Relaxed structures from a DFT study of these cases:
- P on Si's site with added H near the interface of SiO2 on Si(001) (model 3)
- P on Si's site near the interface of SiO2 on Si(001) (model 3)

They can include metastable forms and reference structures, such as a clean host or a free molecule. Learned potentials proposed many of the starting structures, and made any amorphous part.

A periodic cell (H6O69PSi132, charge -1), relaxed in HSE06:
208
Lattice="10.8886 0 0 0 10.8886 0 0.5359 0.1607 30.0152" pbc="T T T"
O 2.818 8.183 0.176
O 8.32 2.704 0.276
Si 1.667 7.095 0.638
Si 1.285 1.267 0.739
Si 4.397 4.114 0.674
Si 3.931 9.309 0.651
Si 7.246 1.569 0.803
Si 7.46 7.369 0.79
Si 9.145 9.092 0.758
Si 9.44 3.761 0.868
Si 2.82 5.41 1.878
Si 2.823 0.015 1.992
Si 8.326 5.508 1.985
Si 0.089 8.196 1.984
Si 5.58 8.199 1.95
Si 5.669 2.762 2.078
Si 8.297 10.834 2.103
Si 0.05 2.6 2.197
Si 4.224 1.369 3.339
Si 1.491 4.073 3.334
Si 4.225 6.756 3.27
Si 6.985 4.152 3.406
Si 9.716 6.776 3.386
Si 1.453 9.549 3.36
Si 6.841 9.552 3.411
Si 9.631 1.245 3.524
Si 2.851 8.134 4.636
Si 2.855 2.721 4.695
Si 0.162 5.415 4.74
Si 5.555 5.453 4.714
Si 8.273 8.148 4.686
Si 8.29 2.717 4.753
Si 0.14 10.826 4.817
Si 5.53 10.911 4.765
Si 1.5 1.356 6.08
Si 6.915 1.372 6.101
Si 4.212 4.079 6.063
Si 9.677 4.051 6.087
Si 1.52 6.795 6.059
Si 6.92 6.798 6.067
Si 4.172 9.495 6.054
Si 9.625 9.472 6.097
Si 5.562 2.731 7.432
Si 11.02 2.688 7.447
Si 2.864 5.436 7.429
Si 8.283 5.412 7.399
Si 11.01 8.121 7.415
Si 5.55 8.153 7.417
Si 2.83 10.859 7.418
Si 8.283 10.871 7.432
Si 4.199 1.347 8.74
Si 9.646 6.757 8.747
Si 9.649 1.326 8.807
Si 1.503 4.056 8.768
Si 6.942 4.065 8.792
Si 4.209 6.796 8.808
Si 1.458 9.503 8.771
Si 6.91 9.508 8.771
Si 2.864 2.691 10.113
Si 5.595 5.432 10.144
Si 11.001 5.396 10.086
Si 8.283 8.118 10.086
Si 2.81 8.162 10.143
Si 5.542 10.89 10.088
Si 8.283 2.686 10.162
Si 11.006 10.842 10.159
Si 1.518 1.326 11.476
Si 6.878 1.315 11.488
Si 4.236 4.042 11.465
Si 9.686 4.051 11.483
Si 1.431 6.753 11.452
Si 6.96 6.791 11.503
Si 9.618 9.447 11.472
Si 4.172 9.579 11.457
Si 2.85 5.418 12.747
Si 5.542 8.213 12.738
Si 11.063 2.679 12.812
Si 8.332 5.394 12.848
Si 10.924 8.042 12.841
Si 8.203 10.771 12.79
Si 5.554 2.689 12.876
Si 2.847 10.902 12.907
Si 9.618 1.261 14.008
Si 4.225 6.811 14.022
Si 1.574 4.053 14.148
Si 1.437 9.414 14.097
Si 6.93 4.08 14.181
Si 6.842 9.46 14.234
Si 4.199 1.399 14.329
Si 9.587 6.735 14.331
Si 5.947 5.904 15.307
Si 8.373 2.648 15.411
Si 2.875 8.134 15.43
Si 10.81 10.643 15.353
Si 11.132 5.383 15.527
Si 5.597 10.915 15.632
Si 3.123 3.055 15.671
Si 7.93 7.89 15.68
O 0.934 0.688 16.249
Si 10.107 3.622 16.656
Si 4.439 4.772 16.681
Si 1.869 6.543 16.819
Si 4.145 9.511 16.833
Si 9.231 9.544 16.765
Si 7.313 1.152 16.877
O 2.337 2.593 17.08
Si 0.823 1.996 17.183
O 3.162 5.646 17.293
O 8.331 10.83 17.338
H 3.207 10.372 17.61
P 6.988 7.189 17.773
O 5.232 4.105 17.946
H 9.641 4.021 17.998
O 10.009 8.886 18.068
O 6.912 2.073 18.182
O 1.142 7.147 18.153
Si 5.453 8.548 18.512
O 0.377 1.429 18.631
Si 6.415 3.477 18.83
Si 10.688 7.663 18.879
O 7.64 4.529 19.075
O 9.674 6.397 19.052
Si 8.101 6.081 19.347
O 5.888 9.927 19.31
O 4.687 7.636 19.647
Si 10.92 1.352 20.186
O 5.783 3.154 20.276
O 11.127 8.237 20.333
O 9.325 1.258 20.529
O 4.614 0.843 20.839
O 0.611 2.7 20.83
Si 5.626 10.48 20.8
O 0.693 10.872 20.773
O 7.916 6.341 20.946
O 3.229 3.039 21.003
Si 4.694 2.417 21.192
Si 4.589 7.751 21.249
Si 10.933 9.491 21.321
O 7.029 10.993 21.395
O 1.608 5.044 21.499
O 9.34 9.734 21.536
Si 8.602 0.284 21.61
Si 1.79 3.422 21.638
O 3.078 7.351 21.651
O 4.975 9.272 21.676
O 5.585 6.736 22.013
Si 7.061 6.16 22.297
Si 2.354 6.137 22.421
O 5.209 2.614 22.718
O 7.006 4.6 22.74
O 0.729 9.175 22.744
O 8.796 0.899 23.09
O 1.61 2.882 23.146
O 3.499 5.29 23.191
O 1.355 6.749 23.526
O 7.693 7.014 23.519
Si 6.203 3.504 23.619
H 2.066 3.305 23.877
Si 0.664 8.138 23.968
O 7.193 2.512 24.418
O 10.038 7.808 24.352
Si 8.103 1.181 24.508
O 5.334 4.308 24.726
Si 3.942 5.11 24.717
Si 8.618 7.256 24.813
O 7.208 10.779 24.955
O 1.398 8.772 25.243
O 2.748 4.216 25.361
O 4.091 6.552 25.405
O 9.305 1.455 25.553
O 8.782 5.837 25.589
O 7.992 8.38 25.804
O 5.465 8.817 25.778
Si 6.9 9.561 25.982
H 2.897 10.669 25.964
O 0.748 2.689 26.192
Si 4.554 7.665 26.479
Si 2.172 9.494 26.456
Si 2.019 3.57 26.647
Si 10.147 2.235 26.674
O 9.36 3.611 27.036
Si 8.973 5.188 27.055
O 3.24 8.41 27.059
O 3.1 2.628 27.379
O 5.264 4.171 27.467
O 6.914 10.216 27.465
O 1.602 4.788 27.607
O 5.389 6.851 27.615
O 1.102 9.973 27.574
O 5.353 1.465 27.782
O 10.161 6.025 27.795
O 10.342 1.179 27.893
O 7.583 5.354 27.85
Si 4.548 2.835 28.056
Si 6.009 5.451 28.151
Si 6.131 0.25 28.532
Si 0.577 5.516 28.612
Si 11.018 10.762 28.594
O 9.921 9.726 29.194
O 1.39 6.707 29.329
O 5.082 10.202 29.332
H 7.716 7.287 29.373
O 7.192 0.943 29.517
O 4.389 3.129 29.638
O 10.938 4.422 29.664
H 2.365 2.351 29.76
O 5.774 5.347 29.754
O 0.938 0.336 29.908

A periodic cell (H6O69PSi132, net moment 1 μB), relaxed in HSE06:
208
Lattice="10.8886 0 0 0 10.8886 0 0.5359 0.1607 30.0152" pbc="T T T"
O 2.835 8.201 0.188
O 8.325 2.724 0.273
Si 1.695 7.105 0.647
Si 1.303 1.247 0.718
Si 4.396 4.089 0.657
Si 3.951 9.322 0.66
Si 7.263 1.573 0.789
Si 7.463 7.376 0.788
Si 9.163 9.081 0.756
Si 9.447 3.767 0.887
Si 2.833 5.409 1.869
Si 2.842 0.033 1.995
Si 8.323 5.52 1.986
Si 0.101 8.2 1.987
Si 5.589 8.209 1.955
Si 5.671 2.755 2.066
Si 8.312 10.841 2.085
Si 0.056 2.583 2.185
Si 4.223 1.392 3.343
Si 1.481 4.085 3.314
Si 4.22 6.771 3.263
Si 6.966 4.171 3.392
Si 9.707 6.797 3.383
Si 1.448 9.577 3.351
Si 6.842 9.581 3.399
Si 9.622 1.259 3.52
Si 2.841 8.16 4.621
Si 8.279 2.746 4.735
Si 2.845 2.752 4.685
Si 0.153 5.435 4.723
Si 5.543 5.476 4.707
Si 8.267 8.182 4.675
Si 5.53 0.049 4.756
Si 0.131 10.85 4.813
Si 1.498 6.832 6.041
Si 6.9 6.842 6.045
Si 4.157 9.531 6.032
Si 1.479 1.397 6.066
Si 6.899 1.415 6.087
Si 4.185 4.119 6.057
Si 9.656 4.09 6.07
Si 9.606 9.511 6.093
Si 10.998 2.736 7.431
Si 5.54 2.775 7.417
Si 2.833 5.483 7.419
Si 8.265 5.468 7.374
Si 5.526 8.193 7.396
Si 10.993 8.163 7.402
Si 2.816 10.902 7.39
Si 8.261 10.921 7.418
Si 4.166 1.396 8.717
Si 9.618 6.811 8.734
Si 1.44 9.559 8.745
Si 6.876 9.562 8.743
Si 9.614 1.394 8.79
Si 1.463 4.115 8.76
Si 6.905 4.145 8.756
Si 4.168 6.858 8.79
Si 2.836 2.753 10.089
Si 8.243 2.784 10.119
Si 5.552 5.501 10.12
Si 10.96 5.458 10.089
Si 2.774 8.224 10.136
Si 8.253 8.186 10.058
Si 5.501 10.937 10.061
Si 10.993 10.915 10.117
Si 1.478 1.408 11.449
Si 6.812 1.431 11.406
Si 4.191 4.115 11.444
Si 9.604 9.53 11.415
Si 9.617 4.138 11.486
Si 1.391 6.822 11.455
Si 6.905 6.881 11.468
Si 4.129 9.644 11.454
Si 8.208 10.941 12.642
Si 2.807 5.473 12.749
Si 5.518 8.294 12.743
Si 11.021 2.769 12.782
Si 8.242 5.505 12.839
Si 10.875 8.138 12.828
Si 2.798 0.099 12.887
Si 5.501 2.769 12.855
Si 9.572 1.367 13.966
Si 4.158 6.898 14.017
Si 1.387 9.512 14.089
Si 6.84 9.724 14.072
Si 1.482 4.139 14.156
Si 6.873 4.155 14.169
Si 4.111 1.511 14.315
Si 9.493 6.857 14.313
Si 10.791 10.792 15.332
Si 8.363 2.781 15.365
Si 5.668 5.776 15.389
Si 2.82 8.227 15.417
Si 11.021 5.486 15.513
Si 8.043 8.375 15.548
Si 5.61 0.214 15.561
Si 2.969 3.087 15.706
O 0.922 0.893 16.143
Si 4.518 9.336 16.595
Si 10.03 3.743 16.706
P 6.185 7.76 16.735
Si 7.276 1.372 16.844
Si 4.168 4.758 16.788
Si 1.732 6.664 16.786
Si 9.252 9.861 16.865
Si 0.727 2.08 17.223
O 2.242 2.671 17.168
O 2.951 5.723 17.343
O 8.308 0.214 17.397
H 9.484 4.157 18.016
H 4.105 9.586 18.001
O 6.837 2.338 18.091
O 4.942 4.177 18.096
O 0.941 7.304 18.056
O 9.884 9.115 18.183
O 11.136 1.346 18.583
Si 6.271 3.663 18.837
O 7.357 4.881 18.945
Si 10.548 7.805 18.879
O 9.428 6.626 18.973
Si 6.389 7.942 18.963
O 6.455 9.521 19.449
Si 7.955 6.275 19.575
O 4.992 7.383 19.625
Si 10.92 1.272 20.173
O 5.834 3.212 20.314
O 11.086 8.206 20.346
O 4.919 0.72 20.533
O 9.345 1.185 20.591
O 0.731 10.805 20.742
O 0.692 2.604 20.757
Si 5.843 10.297 20.759
O 3.309 2.745 20.989
Si 4.828 2.243 21.123
O 8.093 6.109 21.185
Si 4.684 7.607 21.207
O 1.761 4.878 21.417
Si 10.994 9.448 21.369
O 3.158 7.197 21.501
Si 1.894 3.256 21.597
O 4.975 9.171 21.552
O 7.104 10.862 21.578
Si 8.674 0.236 21.731
O 9.42 9.694 21.668
O 5.683 6.674 22.058
Si 2.435 6.016 22.337
Si 7.102 6.024 22.462
O 5.327 2.351 22.662
O 0.847 9.107 22.751
O 6.952 4.476 22.887
O 1.676 2.755 23.11
O 8.892 0.915 23.169
O 3.581 5.231 23.16
O 1.403 6.65 23.396
Si 6.165 3.3 23.671
O 7.664 6.913 23.678
H 1.998 3.252 23.866
Si 0.721 8.014 23.932
O 10.078 7.694 24.268
O 7.173 2.378 24.518
Si 8.158 1.105 24.587
O 5.187 4.013 24.741
Si 3.935 5.016 24.707
Si 8.698 7.175 24.883
O 7.323 10.652 24.968
O 2.637 4.27 25.329
O 1.426 8.575 25.254
O 4.223 6.442 25.387
O 9.331 1.405 25.646
O 8.895 5.752 25.633
O 5.577 8.714 25.764
O 8.127 8.309 25.897
H 2.882 10.551 25.861
Si 6.996 9.467 26.023
O 0.772 2.659 26.213
Si 2.204 9.378 26.421
Si 4.638 7.582 26.458
Si 2.034 3.559 26.648
Si 10.196 2.191 26.743
O 3.315 8.332 27.011
O 9.414 3.56 27.135
Si 9.044 5.139 27.117
O 3.178 2.629 27.29
O 5.362 4.138 27.464
O 6.947 10.165 27.485
O 5.449 6.808 27.63
O 1.153 9.885 27.55
O 1.655 4.733 27.673
O 5.39 1.435 27.767
O 10.225 6.003 27.828
O 10.437 1.13 27.943
O 7.654 5.341 27.897
Si 4.6 2.817 28.024
Si 6.076 5.417 28.173
Si 6.164 0.229 28.528
Si 11.098 10.684 28.596
Si 0.635 5.502 28.651
O 9.973 9.677 29.19
O 1.443 6.716 29.328
O 5.107 10.204 29.341
H 7.707 7.308 29.371
O 7.227 0.939 29.502
O 4.386 3.123 29.601
H 2.341 2.336 29.719
O 10.982 4.441 29.724
O 5.809 5.317 29.769
O 1.036 0.237 29.908

A periodic cell (H6O69PSi132, charge +1), relaxed in HSE06:
208
Lattice="10.8886 0 0 0 10.8886 0 0.5359 0.1607 30.0152" pbc="T T T"
O 2.826 8.187 0.182
O 8.322 2.708 0.277
Si 4.417 4.114 0.64
Si 1.672 7.095 0.626
Si 3.945 9.309 0.648
Si 1.302 1.281 0.729
Si 7.256 1.561 0.792
Si 7.47 7.382 0.802
Si 9.16 9.105 0.768
Si 9.438 3.776 0.852
Si 2.839 5.413 1.867
Si 2.835 0.025 1.99
Si 8.332 5.519 1.996
Si 0.103 8.203 1.988
Si 5.589 8.209 1.966
Si 5.679 2.77 2.069
Si 8.309 10.846 2.116
Si 0.054 2.614 2.185
Si 4.23 1.386 3.342
Si 1.498 4.086 3.33
Si 4.231 6.765 3.282
Si 6.985 4.165 3.415
Si 9.722 6.792 3.397
Si 1.462 9.565 3.366
Si 6.848 9.568 3.426
Si 9.638 1.271 3.533
Si 2.86 2.739 4.704
Si 0.172 5.432 4.747
Si 5.563 5.471 4.739
Si 2.858 8.154 4.65
Si 8.283 8.168 4.704
Si 5.536 0.044 4.776
Si 8.296 2.741 4.769
Si 0.149 10.849 4.829
Si 1.506 1.379 6.103
Si 6.917 1.397 6.117
Si 4.21 4.098 6.085
Si 9.684 4.079 6.107
Si 1.523 6.817 6.075
Si 6.932 6.827 6.097
Si 4.177 9.522 6.072
Si 9.631 9.499 6.119
Si 8.301 5.443 7.436
Si 11.019 8.147 7.438
Si 5.557 8.191 7.446
Si 2.84 10.887 7.449
Si 0.139 2.719 7.473
Si 5.562 2.752 7.459
Si 2.861 5.461 7.453
Si 8.284 10.903 7.455
Si 4.2 1.38 8.787
Si 9.647 1.364 8.832
Si 1.503 4.088 8.81
Si 6.941 4.096 8.814
Si 4.211 6.826 8.828
Si 9.667 6.791 8.796
Si 1.466 9.528 8.801
Si 6.907 9.559 8.812
Si 8.282 8.159 10.113
Si 2.868 2.733 10.165
Si 8.281 2.732 10.194
Si 11.023 5.432 10.158
Si 5.589 5.459 10.168
Si 2.826 8.189 10.178
Si 5.543 10.941 10.16
Si 11.009 10.878 10.175
Si 1.507 1.361 11.503
Si 4.24 4.095 11.532
Si 9.665 4.096 11.535
Si 1.487 6.779 11.53
Si 6.951 6.823 11.518
Si 9.614 9.497 11.489
Si 4.175 9.599 11.513
Si 6.873 1.402 11.56
Si 11.048 2.717 12.839
Si 10.935 8.095 12.84
Si 5.566 8.229 12.793
Si 8.217 10.84 12.817
Si 2.904 5.451 12.89
Si 8.306 5.465 12.901
Si 2.835 10.935 12.933
Si 5.551 2.788 12.989
Si 9.597 1.332 14.059
Si 1.413 9.454 14.116
Si 1.539 4.063 14.208
Si 4.265 6.922 14.196
Si 6.849 9.529 14.247
Si 6.977 4.176 14.341
Si 9.63 6.779 14.336
Si 4.181 1.421 14.365
Si 10.86 10.759 15.372
Si 8.378 2.689 15.519
Si 2.784 8.183 15.509
Si 11.08 5.384 15.577
Si 3.019 2.986 15.727
Si 5.732 5.762 15.656
Si 8.214 8.192 15.653
Si 5.565 10.923 15.659
O 1.044 0.837 16.145
Si 10.109 3.64 16.779
Si 7.246 1.175 16.896
Si 4.165 4.641 16.872
Si 1.751 6.571 16.868
Si 4.016 9.613 16.859
Si 9.364 9.776 16.899
Si 0.82 2.001 17.246
O 2.33 2.607 17.219
P 6.877 7.128 17.243
O 2.975 5.631 17.419
O 8.315 10.928 17.415
H 3.158 10.493 17.698
O 4.944 4.004 18.143
H 9.702 4.031 18.142
O 6.719 2.027 18.184
O 1.017 7.219 18.166
O 9.969 9.036 18.226
Si 5.362 8.518 18.374
O 11.194 1.252 18.576
O 7.478 4.511 18.793
Si 6.258 3.418 18.853
O 9.474 6.499 18.852
Si 10.581 7.708 18.925
Si 7.955 6.019 19.115
O 6.018 9.771 19.199
O 4.839 7.458 19.502
Si 10.925 1.214 20.163
O 5.848 3.15 20.369
O 11.001 8.097 20.427
O 9.336 1.147 20.519
O 4.724 0.79 20.691
O 0.678 2.559 20.744
O 7.683 6.309 20.679
Si 5.672 10.379 20.684
O 0.702 10.729 20.717
O 3.272 2.917 21.021
Si 4.574 7.641 21.113
Si 4.745 2.326 21.218
O 7.059 10.821 21.341
O 1.609 4.916 21.439
O 3.058 7.2 21.425
Si 10.938 9.405 21.386
O 4.883 9.194 21.461
Si 8.604 0.215 21.638
Si 1.81 3.301 21.613
O 9.366 9.68 21.657
O 5.55 6.714 21.985
Si 7.027 6.105 22.177
Si 2.357 6.043 22.322
O 6.978 4.55 22.621
O 5.262 2.482 22.74
O 0.816 9.133 22.764
O 8.732 0.927 23.064
O 1.589 2.777 23.115
O 3.512 5.246 23.12
O 7.783 6.94 23.329
O 1.387 6.694 23.423
Si 6.221 3.478 23.593
H 2.005 3.215 23.863
Si 0.701 8.053 23.958
O 10.061 7.726 24.265
O 7.239 2.561 24.435
Si 8.104 1.198 24.52
O 5.339 4.314 24.656
Si 3.938 5.104 24.664
Si 8.617 7.211 24.7
O 7.189 10.81 24.953
O 2.749 4.215 25.322
O 4.091 6.553 25.335
O 1.396 8.629 25.272
O 9.344 1.435 25.521
O 8.74 5.816 25.523
O 7.97 8.37 25.633
O 5.458 8.812 25.744
Si 6.897 9.548 25.938
H 2.858 10.595 25.891
O 0.779 2.685 26.177
Si 4.563 7.642 26.439
Si 2.165 9.429 26.449
Si 10.176 2.228 26.65
Si 2.054 3.563 26.632
O 9.373 3.603 26.982
Si 8.993 5.183 26.996
O 3.259 8.374 27.058
O 3.153 2.619 27.335
O 5.338 4.131 27.433
O 6.94 10.162 27.443
O 5.413 6.812 27.548
O 1.65 4.763 27.62
O 1.101 9.938 27.558
O 10.213 6.015 27.691
O 5.39 1.429 27.768
O 7.631 5.368 27.837
O 10.365 1.172 27.87
Si 4.597 2.81 28.027
Si 6.049 5.431 28.114
Si 6.168 0.213 28.515
Si 0.592 5.517 28.576
Si 11.041 10.759 28.579
O 9.941 9.743 29.21
O 1.391 6.709 29.318
O 5.117 10.177 29.33
H 7.722 7.295 29.387
O 7.225 0.911 29.509
O 4.426 3.119 29.607
O 10.902 4.453 29.634
O 5.79 5.345 29.718
H 2.393 2.392 29.78
O 0.986 0.349 29.872

A periodic cell (H7O69PSi132, charge -2), relaxed in r2SCAN:
209
Lattice="10.8886 0 0 0 10.8886 0 0.5359 0.1607 30.0152" pbc="T T T"
O 2.809 8.183 0.13
O 8.318 2.696 0.23
Si 4.377 4.085 0.644
Si 1.66 7.094 0.61
Si 3.928 9.303 0.618
Si 1.279 1.263 0.709
Si 9.132 9.074 0.728
Si 7.245 1.56 0.772
Si 9.434 3.754 0.841
Si 7.443 7.362 0.754
Si 2.802 5.395 1.841
Si 5.568 8.193 1.925
Si 2.827 0.019 1.957
Si 5.662 2.749 2.049
Si 8.315 5.502 1.95
Si 0.079 8.191 1.958
Si 8.29 10.824 2.072
Si 0.04 2.592 2.171
Si 4.205 6.749 3.24
Si 4.216 1.367 3.322
Si 1.476 4.07 3.312
Si 1.444 9.553 3.329
Si 6.973 4.146 3.378
Si 9.7 6.773 3.363
Si 6.829 9.55 3.389
Si 9.617 1.24 3.501
Si 2.836 8.133 4.611
Si 2.842 2.722 4.676
Si 8.277 2.715 4.732
Si 0.146 5.413 4.721
Si 5.539 5.449 4.687
Si 8.259 8.148 4.668
Si 5.519 10.907 4.749
Si 0.129 10.825 4.795
Si 1.503 6.799 6.044
Si 6.9 6.796 6.046
Si 4.155 9.493 6.038
Si 1.482 1.358 6.065
Si 6.902 1.374 6.089
Si 4.196 4.082 6.051
Si 9.66 4.051 6.074
Si 9.611 9.475 6.085
Si 5.544 2.732 7.425
Si 11.005 2.692 7.441
Si 2.845 5.44 7.422
Si 8.261 5.414 7.383
Si 5.531 8.148 7.404
Si 10.993 8.125 7.409
Si 2.811 10.86 7.405
Si 8.27 10.876 7.428
Si 4.176 1.349 8.734
Si 9.622 6.759 8.737
Si 9.63 1.338 8.813
Si 1.483 4.064 8.771
Si 6.922 4.074 8.786
Si 4.189 6.802 8.81
Si 1.441 9.51 8.772
Si 6.892 9.503 8.758
Si 2.849 2.7 10.119
Si 5.578 5.439 10.15
Si 10.972 5.405 10.09
Si 8.264 8.119 10.085
Si 5.518 10.884 10.076
Si 8.262 2.707 10.169
Si 2.789 8.169 10.152
Si 10.991 10.854 10.167
Si 1.496 1.349 11.493
Si 6.838 1.325 11.468
Si 4.217 4.056 11.479
Si 9.66 4.076 11.512
Si 1.401 6.761 11.46
Si 6.946 6.798 11.519
Si 9.593 9.455 11.473
Si 4.158 9.582 11.472
Si 11.041 2.702 12.84
Si 2.81 5.417 12.761
Si 5.527 8.209 12.766
Si 8.176 10.802 12.767
Si 5.536 2.695 12.889
Si 8.304 5.419 12.905
Si 10.89 8.055 12.859
Si 2.836 10.922 12.92
Si 9.56 1.294 14.009
Si 4.2 6.794 14.032
Si 1.417 9.431 14.098
Si 6.933 4.036 14.214
Si 1.531 4.084 14.201
Si 6.822 9.515 14.226
Si 4.168 1.438 14.364
Si 9.597 6.747 14.399
Si 5.834 5.77 15.298
Si 10.864 10.765 15.343
Si 2.836 8.126 15.415
Si 8.455 2.721 15.491
Si 11.067 5.332 15.633
Si 5.6 10.969 15.644
Si 8.079 8.14 15.677
Si 3.047 3.055 15.751
O 0.969 0.956 16.067
Si 4.368 4.725 16.738
Si 1.835 6.553 16.837
Si 4.05 9.591 16.76
Si 9.379 9.726 16.841
Si 7.337 1.221 16.898
Si 9.939 3.787 16.993
Si 0.699 2.132 17.176
O 2.24 2.713 17.184
O 3.139 5.675 17.331
H 6.493 6.455 17.429
O 8.375 10.924 17.421
H 3.095 10.463 17.508
P 7.295 7.583 17.755
O 5.184 4.149 18.047
O 10.075 8.97 18.144
O 6.878 2.113 18.205
O 1.188 7.229 18.184
Si 5.465 8.689 18.338
O 0.344 1.247 18.521
Si 6.401 3.51 18.884
Si 10.724 7.7 18.927
O 7.563 4.619 19.131
O 9.739 6.428 19.088
O 5.868 10.044 19.197
O 4.834 7.636 19.447
Si 8.865 5.292 19.867
Si 10.96 1.31 20.091
O 5.833 3.112 20.349
H 9.742 4.243 20.367
O 11.163 8.232 20.408
O 9.375 1.273 20.505
O 0.721 2.674 20.642
Si 5.67 10.468 20.735
O 0.734 10.873 20.779
O 4.617 0.79 20.896
O 3.29 3.02 21.05
Si 4.752 7.665 21.055
Si 4.736 2.365 21.245
O 8.287 6.108 21.18
O 7.071 0.116 21.318
O 1.672 5.043 21.387
Si 10.967 9.512 21.361
Si 1.808 3.416 21.549
O 3.235 7.279 21.484
Si 8.63 0.322 21.586
O 5.128 9.17 21.558
O 9.375 9.771 21.587
O 5.755 6.603 21.748
Si 7.161 6.05 22.311
Si 2.454 6.129 22.292
O 5.233 2.52 22.786
O 7.017 4.514 22.827
O 0.752 9.221 22.805
O 8.762 0.989 23.057
O 1.492 2.925 23.058
O 3.567 5.278 23.119
O 1.46 6.771 23.391
O 7.57 6.982 23.584
Si 6.192 3.438 23.697
H 1.926 3.351 23.804
Si 0.672 8.071 23.926
O 10.038 7.649 24.209
Si 8.116 1.162 24.514
O 7.169 2.473 24.55
Si 3.925 5.103 24.67
O 5.287 4.257 24.764
Si 8.617 7.196 24.788
O 7.264 10.715 24.914
O 2.683 4.254 25.294
O 1.315 8.602 25.303
O 4.086 6.548 25.359
O 9.341 1.4 25.545
O 8.776 5.774 25.567
O 5.529 8.768 25.741
O 8.086 8.352 25.808
H 2.812 10.582 25.808
Si 6.961 9.514 25.962
O 0.753 2.679 26.165
Si 4.582 7.643 26.44
Si 2.147 9.424 26.416
Si 2.027 3.569 26.602
Si 10.164 2.206 26.666
O 9.358 3.57 27.034
Si 8.982 5.151 27.041
O 3.281 8.411 27.025
O 3.136 2.618 27.284
O 5.304 4.143 27.444
O 6.951 10.189 27.438
O 1.637 4.762 27.607
O 5.405 6.821 27.58
O 1.133 9.953 27.564
O 5.363 1.431 27.734
O 10.185 6 27.743
O 10.375 1.164 27.894
O 7.608 5.338 27.861
Si 4.566 2.809 28.01
Si 6.027 5.428 28.138
Si 6.146 0.224 28.494
Si 0.592 5.504 28.587
Si 11.035 10.732 28.585
O 9.919 9.699 29.156
O 1.387 6.718 29.286
H 7.686 7.295 29.334
O 5.09 10.174 29.285
O 7.201 0.931 29.478
O 4.38 3.099 29.592
O 10.939 4.415 29.637
H 2.309 2.336 29.689
O 5.764 5.329 29.736
O 0.942 0.288 29.913
